[HSE06 ΔSCF on r2SCAN+rVV10 geometries] clean Ge(100)-p(2×2) surface with asymmetric dimers, Ge atom (in Cl2Ge; bonded to 2 Cl, and to Ge of the surface) of reacted GeCl4 (split into Cl2Ge (on Ge) and 2 × Cl (on Ge)), 0.78 nm⁻² coverage (remark: not checked against measurements; a 3p hole stands in for the 3d one; other products may be lower; less sure, as electrons probably drifted into a level that the hole pulls down): ΔEB(Ge 3d5/2) relative to Ge bound to 4 Cl in GeCl₄(g) = -4.11 eV
[LDA + Kubo-Greenwood on PBEsol geometries] amorphous Mo₄₈N₁₂O₄₀ (a-Mo₄₈N₁₂O₄₀), prepared by melt quenching, static atoms (remark: the same calculation in r2SCAN missed its lab check on glasses; the true value may be far higher, owing to localization; a learned potential made the glass): ρ_res = 340 μΩ-cm
[transition-state theory with Eckart tunneling on PBE0-D3(BJ)//ωB97X-D3(BJ)] silyl-transfer reaction VCl₄ + SiHCl₃ → V(SiCl₃)Cl₃ + HCl in the gas phase (remark: not checked against measurements; spin-contaminated): common logarithm of the high-pressure limiting rate coefficient in cm³ molecule⁻¹ s⁻¹ at 100 °C = -36.3, common logarithm of the high-pressure limiting rate coefficient in cm³ molecule⁻¹ s⁻¹ at 200 °C = -31.6, common logarithm of the high-pressure limiting rate coefficient in cm³ molecule⁻¹ s⁻¹ at 300 °C = -28.5, common logarithm of the high-pressure limiting rate coefficient in cm³ molecule⁻¹ s⁻¹ at 400 °C = -26.3
[HSE06-D3(BJ)//r2SCAN+rVV10 with a ωB97M-V cluster correction] amorphous SiO2 with 1.4 free OH per nm², etch step (*O)3SiF + H2O(g) → (*O)2SiF(OH) + *OH (H2O breaking the Si-O back bond), at the Si that starts bonded to F at 1.58, O at 1.63, O at 1.63 and O at 1.65 Å, whose 1.65 Å bond breaks, 1.45 nm² cell (remark: r2SCAN+rVV10 missed its lab check on barriers; a higher saddle may lie on the way; one patch of a glass that a learned potential made; one site of one small amorphous model; the barrier may be largely the molecule's release from another site; the surface is metastable, as it has a lower form): activation barrier relative to the adsorbed reactants = 1.40 eV, barrier height relative to the separated reactants = 0.53 eV, reverse activation energy = 2.34 eV
[RPBE//r2SCAN+rVV10] sixfold-coordinated site on GaF₃(011̄2), reaction Ga(Me2amd)* + F* + H(Me2amd)(g) → Ga(Me2amd)2* + HF(g) (Me2amd = N,N'-dimethylacetamidinate) at a top Ga atom (originally bonded to 6 F), surface unit cell of 2.01 nm² (remark: not checked against measurements; a state may be metastable): ΔE of ligand uptake = 1.83 eV
[HSE] HfZrO4 (P21), interstitial K, an ordered alloy (remark: a lower state may be missing; the carriers may be the host's own; a further charge may be stable; this method missed its lab check): max. stable charge state q = 1 e, lowest value of q among the stable charge states = 0.00 e
[LAK ΔSCF on r2SCAN geometries] monoclinic ZrO2(010) between TiN(001) electrodes with 5.5 more O per nm², added N atom (bonded to 1 N at 1.36 Å, 2 Ti at 2.00 to 2.03 Å and 1 Zr at 2.35 Å; 0.7 Å outside the electrode's outer plane) at N on O's site (0.7 Å outside the electrode's outer plane) in a stack (remark: atoms' shifts narrowly missed their lab check; one small model of the interface; includes a wider rearrangement of the stack; atoms move off their sites): N 1s CEBE (zero at EF, scale calibrated to one measured line) = 397.41 eV, ΔBE of N 1s (reference: mean line inside the electrode, defect absent) = 0.30 eV
[LAK on r2SCAN geometries] 1.4×10²¹ cm⁻³ C-doped InAlP₂ (P-4m2 host, In-site dopant fraction 12.5%), long-range-ordered alloy, q = 0 dopant with periodic images, r2SCAN lattice of the undoped host, site point group m, no SOC (remark: not checked against measurements; another form is close in energy, and other methods may prefer it): change in VBM energy due to doping, with the host atom cores as reference = 0.140 eV, unfolded spectral weight of the valence band maximum = 61 %, fraction of the valence band edge state on carbon = 4.7 %, minority-minus-majority spin splitting of the valence band maximum (VBM) = -0.015 eV, CBM shift upon doping, with host-core alignment = 0.061 eV, unfolded spectral weight of the conduction band minimum = 56 %
[DD-r2SCAN] anatase TiO₂, N_O, total magnetization (μB): 0 for q = +1, 1 for q = 0, metastable minimum for q = +1 (remark: one charge is never the lowest (negative U); a lower electronic state was found; such values missed their lab check): PL FWHM (0 K, electron capture, initial charge +1) = 0.58 eV
[GGA-PBEsol] AlN(10-10), with one OH on each top Al and one H on each top N, band of the N-H stretch of weakly hydrogen-bonded NH bonded to three Al (the lower in wavenumber of 2 such; one mode per cell) at the reacting site after the step O-H* + MoO2Cl2 → O-MoO2Cl* + HCl, 0.9 nm² cell (remark: the product may have lower forms): average length of the stretching bonds = 1.040 Å
[r2SCAN on HSE06 geometries] α-quartz GeO₂ (P3₁21, trigonal), (V_O–F_O) defect complex, charge 0, spin 1/2, about C1 symmetry, nucleus: O with 2 Ge at 1.73 to 1.79 Å, 1.79 Å from the atom with the most spin (remark: this charge is never the stable one): ¹⁷O CQ = -7.51 MHz, local spin population from Voronoi analysis = 0.056 electrons
[HSE] ordered Ga₀.₇₅Al₀.₂₅P (P4̄3m, cubic), Moᵢ, ordered phase of the alloy (remark: a lower state may be missing; less sure for a partly filled d or f shell; this method missed its lab check): (2+/1+) charge transition level above the VBM = 0.49 eV, (2+/1+) charge transition level below the CBM = 1.80 eV, (1+/0) charge transition level above the VBM = 1.08 eV, donor ionization energy (1+/0) = 1.20 eV
[binary-encounter-Bethe (BEB) theory on G0W0 levels//ωB97X-D3(BJ)] gaseous Ge(OEt)2, name: diethoxogermanium (remark: not checked against measurements): Maxwellian-averaged ionization rate coefficient at an electron temperature of 2 eV = 3.9e-16 m³/s, Maxwellian-averaged ionization rate coefficient at an electron temperature of 3 eV = 3.4e-15 m³/s, Maxwellian-averaged ionization rate coefficient at an electron temperature of 5 eV = 2.3e-14 m³/s, Maxwellian-averaged ionization rate coefficient at an electron temperature of 10 eV = 1.3e-13 m³/s
[rev-vdW-DF2] reaction Ru(CH2CHCH2)2(cod)* → Ru(CH2CHCH2)(CH2CCH2)(cod)* + H* on Ru(0001) precovered with 7.5 NH per nm², 1.59 nm² cell, cod: 1,5-cyclooctadiene (remark: this method missed its lab check on clean surfaces' barriers; the layer has a lower arrangement that the search missed; it binds differently on the clean surface): transition-state energy relative to that on the clean surface, both referenced to the gas phase = 0.92 eV
[G0W0@r2SCAN + r2SCAN relaxation energies] ordered Mg₀.₂₅Zn₀.₇₅Se (P4̄3m, cubic), Alᵢ, ordered phase of the alloy (remark: a lower state may be missing; the guest may have taken a host atom's site; an unsure finite-size correction; the host's gap may be too narrow; not converged with the cell's size; not checked against measurements): (3+/1+) charge transition level above the VBM = 1.70 eV
[transition-state theory with Eckart tunneling on ωB97M-V//ωB97X-D3(BJ)] gas-phase ligand exchange WH2Cp2 + Al(N(CH3)2)3 → WH(N(CH3)2)Cp2 + AlH(N(CH3)2)2 (remark: not checked against measurements): common logarithm of the high-pressure limiting rate coefficient in cm³ molecule⁻¹ s⁻¹ at 100 °C = -32.2, common logarithm of the high-pressure limiting rate coefficient in cm³ molecule⁻¹ s⁻¹ at 200 °C = -28.9, common logarithm of the high-pressure limiting rate coefficient in cm³ molecule⁻¹ s⁻¹ at 300 °C = -26.8, common logarithm of the high-pressure limiting rate coefficient in cm³ molecule⁻¹ s⁻¹ at 400 °C = -25.3
[LAK on r2SCAN geometries] non-crystalline In-Zn oxide of metal composition In:Zn = 5:1, O atom (bonded to 3 In and 1 Zn; 4.00 Å from the defect) at an O vacancy holding one H (charge -1; as H on metal; the missing O was bonded to 4 In; nearest metals In at 1.9 Å, In at 2.0 Å, In at 2.3 Å, In at 2.9 Å and Zn at 3.7 Å) (remark: such values missed their lab check; a learned potential made the glass; it may ionize in a larger cell; metals trap two of the electrons, and in HSE06 such forms are almost never as stable as charge +1; the sign means little, as η is near 1): ¹⁷O quadrupole coupling constant (C_Q) = -1.62 MHz
[r²SCAN] monoclinic HfO2 (P21/c), Au on Hf's site, charge -3, Au relaxed off the site, like an interstitial beside a vacancy: Au–O distance (4th nearest O among the neighbors of Au and of its original site) = 2.67 Å, k_stretch(Au–O) for the 4th closest O to Au among those adjacent to it or to its initial site = 1.9 eV/Å², Au–O distance (5th nearest O among the neighbors of Au and of its original site) = 3.09 Å, k_stretch(Au–O) for the 5th closest O to Au among those adjacent to it or to its initial site = 0.2 eV/Å², Au–O distance (6th nearest O among the neighbors of Au and of its original site) = 3.23 Å, k_stretch(Au–O) for the 6th closest O to Au among those adjacent to it or to its initial site = -0.3 eV/Å²
[HSE06 on r2SCAN+rVV10 geometries] antipolar Pbca phase of Hf₀.₅Zr₀.₅O₂ with 3.12% cation-site La and 1.56% anion-site F substitution, zero pressure, one Zr₁₆Hf₁₅LaO₆₃F SQS (remark: not checked against measurements): relative energy with respect to the ferroelectric Pca2_1 phase = -9.7 meV per formula unit
[r2SCAN+rVV10] parallel-plate capacitor of wurtzite-type Al₀.₆₇Sc₀.₃₃N(0001) with both Mo(110) plates grounded, 8 cation planes thick, ordered alloy with zigzag chains of the rarer cation, bcc Mo strained to fit the film, abrupt single-domain model, with 1/3 N removed and 1/3 O added for each outermost cation at its top interface, polarized toward the top interface, planes counted from the interface that the polarization points away from (remark: not checked against measurements): out-of-plane polar displacement of cations relative to anions in cation layer 7 = 0.49 Å
[transition-state theory on r2SCAN+rVV10] Cu monomer at an A step (square microfacet) on Os(0001) (remark: this method missed its lab check on barriers): per-path rate constant for hopping along the foot of the step at 25 °C = 27 s⁻¹, per-path rate constant for hopping along the foot of the step at 100 °C = 5300 s⁻¹, per-path rate constant for hopping along the foot of the step at 250 °C = 2.2e+06 s⁻¹, per-path rate constant for hopping along the foot of the step at 400 °C = 6e+07 s⁻¹
[DD-PBE0 + transition-state theory with r2SCAN prefactors] substitutional hydrogen on an oxygen site, H_O, in amorphous indium tungsten zinc oxide (In:W:Zn = 3:1:2), averaged over sites (remark: a learned potential made the glass; not checked against measurements): log10 of the hop rate (s⁻¹) for the lowest-barrier jump of metal-bound H to form a hydroxyl, charge state +1, 100 °C = -0.4, log10 of the hop rate (s⁻¹) for the lowest-barrier jump of metal-bound H to form a hydroxyl, charge state +1, 250 °C = 3.4, log10 of the hop rate (s⁻¹) for the lowest-barrier jump of metal-bound H to form a hydroxyl, charge state +1, 400 °C = 5.6
[LAK on r2SCAN geometries] non-crystalline In-Zn oxide of metal composition In:Zn = 2:1, O atom (bonded to 3 In and 1 Zn at 2.12 to 2.27 Å), defect-free, melt-quenched sample 7 (remark: such values missed their lab check; a learned potential made the glass): ¹⁷O quadrupole coupling constant (C_Q) = -2.61 MHz
[transition-state theory on HSE06-D3(BJ)//r2SCAN+rVV10] adsorbate-free Si(001)-(2 × 1), reaction SiHCl3(g) → SiCl3* + H* (dissociative adsorption) at facing atoms of two dimer rows (bare Si and bare Si), 2.36 nm² surface cell (remark: r2SCAN+rVV10 missed its lab check on barriers; a bare dimer is flat rather than buckled in some state; a spin crossing wasn't calculated): log10 of the first-order rate constant in s⁻¹ for barrier crossing from the adsorbed state at 800 °C = 8.4, log10 of the first-order rate constant in s⁻¹ for barrier crossing from the adsorbed state at 1000 °C = 9.1
[rev-vdW-DF2] adsorbed H atom on the Si-terminated (112) surface of tetragonal WSi₂ carrying 4.8 preadsorbed CH₃ per nm², 1.24 nm² surface supercell (remark: this method missed its lab check on clean surfaces): ΔEf (vs. H₂(g)) = -0.36 eV, change in adsorbate binding energy from the clean surface (positive = weakened, negative = strengthened) = 0.21 eV
[HSE] wurtzite GaN, K_Ga, charge 0, spin 1, about Cs symmetry, nucleus: K with 5 N at 2.35 to 3.05 Å, part of the defect, 2.35 Å from the atom with the most spin: local spin population from Voronoi analysis = 0.080 electrons, integrated s spin density inside the atomic PAW sphere = 0.004 electrons, p-projected spin magnetization within the atom's PAW sphere = 0.036 electrons, d-orbital spin population in the atom's PAW sphere = 0.019 electrons
[harmonic transition-state theory on optB88-vdW//rev-vdW-DF2] chlorine-assisted abstraction HCOOH* + Cl* → HCOO* + HCl* on Rh(211) precovered with 5.6 Cl per nm², 1.07 nm² surface supercell (remark: the same calculation in rev-vdW-DF2 missed its lab check on clean surfaces' barriers; the saddle has no imaginary mode on a rigid slab): log10(kf/s⁻¹) at 200 °C, per site at unit coverages = 7.8, log10(kf/s⁻¹) at 300 °C, per site at unit coverages = 8.5, log10(kf/s⁻¹) at 400 °C, per site at unit coverages = 9.0, base-10 logarithm of the per-site reverse rate constant in s⁻¹ at 300 °C and unit coverages = 11.4
[rev-vdW-DF2] bare Pt(111), ordered monolayer of the sulfonic acid C6H6O3S (R-SO3H → RSO3* + ½ H2, R = phenyl), 5 molecules per nm², 2 per cell (remark: includes a rearrangement of the surface): average number of molecule–surface bonds = 3 per molecule, average distance from the adsorbate's O to the surface Pt atoms it is bonded to = 2.28 Å
[r2SCAN ΔSCF] amorphous Ga-Zn oxide (Ga:Zn = 1:5), Zn atom (with a share of the trapped electrons; neighbours O at 2.01, 2.04 and 2.05 Å; nearest metal Ga at 2.46 Å; 1.75 Å from the defect) at an O vacancy holding one H (charge -1; as H on metal; the missing O was bonded to 1 Ga and 3 Zn; nearest metals Ga at 1.6 Å, Zn at 1.7 Å, Zn at 2.1 Å, Zn at 2.2 Å and Zn at 3.0 Å) (remark: not checked against measurements; a learned potential made the glass; it may ionize in a larger cell; metals trap two of the electrons, and in HSE06 such forms are almost never as stable as charge +1; without the cell's charged background, about 0.2 eV higher per unit of positive charge): Zn 2p core-level shift (CLS) from the mean Zn binding energy in the pristine film = -0.38 eV
[r2SCAN+rVV10//rev-vdW-DF2] the reaction Ir(EtCp)(CO)2* → Ir(EtCp)(CO)* + CO* on Ir(111) precovered with 5.6 NH per nm², 1.61 nm² cell (remark: the same calculation in rev-vdW-DF2 missed its lab check on clean surfaces' barriers; the layer rearranges into a higher form than its reference, and a lower one may exist; an adsorbate's ring lies on the surface, and has nearly left its metal; the layer has a lower arrangement that the search missed; the barrier may be too high, as the path starts above the reactants' lowest state; the search may have missed a lower arrangement of the layer): forward activation barrier from the adsorbed reactant = 1.19 eV
[r²SCAN] interstitial Ag atom in amorphous hydrogenated silicon carbonitride, a-SiCN:H, containing 39 at.% H, total cell charge +2, mean over cells of the lowest-energy site (remark: the glass is a bond-switching model; charge or spin leaves the guest in some cells): q_Bader(Ag) = 0.58 e, net spin moment = 1 μB
[ωB97M-V//ωB97X-D3(BJ)] entrance complex for the AlH(CH₂)(CH₃) + HBr abstraction channel of the gas-phase Br + AlH(CH₃)₂ reaction, doublet state (remark: not checked against measurements): relative enthalpy ΔH at 298 K (isolated reactants taken as zero) = -117.3 kJ/mol